DFT results

1. Ti2HfCN2 (P-3m1, No. 164), Zr replacing Hf, 25% Zr-doped: WC electronic DOS in a window of about ±0.4 eV centered on the Fermi energy 0.340 states/eV per atom